Simulation summary

ordered In0.5Ga0.5S (R3m, no. 160), lead at the indium position, substituted fraction x = 1/7; PBE+D3(BJ); lattice parameter a: 3.749 Å; lattice constant c: 23.74 Å; average bond length at the dopant site (4 nearest neighbors): 2.709 Å; lattice volume change on a per-atom basis: 1.582 %
beta-InSe (P6_3/mmc, no. 194); r2SCAN+D3(BJ)-ATM+SOC; volume per atom: 29.8 Å³ per atom
Ba1 I3 Rb1 (Pnma, no. 62); PBEsol; CBM effective mass: 0.99 m_e
Mo3 Nb1 S8 (P-6m2, no. 187), neutral vacant molybdenum site (site 1 of 2), 36-atom cell, chemical potentials of the pure elements; LDA (remark: doubtful: it includes the strain energy of another functional's geometry); formation energy: 7.05 eV
C1 Ti2(001) surface (Fd-3m, no. 227), 4.3-Å-thick slab; PBEsol (remark: doubtful: the gap is so narrow that the bands may be crossed or inverted); calculated lowest direct band-gap energy E_dir: 0.064 eV
Al1 Hf3 N1 (Cmcm, no. 63); r2SCAN; D(E) averaged from about 0.4 eV below to about 0.4 eV above E_F: 0.451 states/eV per atom
TiNiSi2 (P4/mmm); LDA; formation enthalpy: -0.61 eV atom⁻¹
Cd1 O4 Sn1 Zn1 (Imma, no. 74); PBEsol; ρ: 6.774 g/cm^3; average nearest-neighbor distance: 2.033 Å; lattice parameter a: 6.247 Å; lattice parameter b: 6.386 Å; lattice constant c: 8.861 Å; average distance from Cd to its 6 nearest neighbors: 2.258 Å
fcc Ni(001) surface, 8.7-Å-thick slab; SevenNet-l3i5 (machine-learned potential); specific surface energy: 2.25 J/m²; vs experiment: Ni (Fm-3m): mean surface energy = 1.86 J/m²
Cd3S2Se (P3m1), (11-20) surface, 4.3 Å film; HSE06@PBE; IP: 6.55 eV
ordered Ge0.5Sn2.5N4 (F-43m, no. 216), neutral vacant nitrogen site (next to 1 Ge and 3 Sn), 28-atom cell, chemical potentials of the pure elements; PBE (remark: doubtful: it includes the strain energy of another functional's geometry); formation energy: 0.95 eV
RbPb2PBr2 (P-6m2), Se substituting for Br, 25% Se; r2SCAN; lattice parameter a: 4.253 Å; lattice constant c: 12.34 Å; average bond length at the dopant site (6 nearest neighbors): 3.202 Å; lattice volume change on a per-atom basis: -1.289 %